When cobalt titanium nitride (Co5Ti7N6) [P4/mmm] (double counting: fixed, bands: r2scan, kelvin: 600) is calculated with r²SCAN+DMFT at 600 K with a fixed double counting, paramagnetic, the Eg (DMFT, paramagnetic) is 0.0 eV, the largest long-lived local moment along one axis in paramagnetic DMFT is 1.47 μ_B and the maximum DMFT instantaneous local moment √⟨m_z²⟩ is 1.79 μ_B. When NiPd5Hg4 intermetallic [P4/mmm] is calculated with r²SCAN+DMFT at 600 K with a fixed double counting, paramagnetic, the Eg (DMFT, paramagnetic) is 0.0 eV, the maximum DMFT instantaneous local moment √⟨m_z²⟩ is 1.05 μ_B and the largest long-lived local moment along one axis in paramagnetic DMFT is 0.72 μ_B. We ran PBEsol+DMFT at 600 K, paramagnetic on SrTiSi4N7 [P63mc] (double counting: following, bands: pbesol, kelvin: 600) and found that its Eg (DMFT, paramagnetic) is 0.9 eV, its largest long-lived local moment along one axis in paramagnetic DMFT is 1.00 μ_B and its maximum DMFT instantaneous local moment √⟨m_z²⟩ is 1.38 μ_B. We ran PBEsol+DMFT at 600 K with a fixed double counting, paramagnetic on Fe8Sn intermetallic [R-3] (double counting: fixed, bands: pbesol, kelvin: 600) and found that its Eg (DMFT, paramagnetic) is 0.0 eV, its largest long-lived local moment along one axis in paramagnetic DMFT is 1.97 μ_B and its maximum DMFT instantaneous local moment √⟨m_z²⟩ is 2.43 μ_B.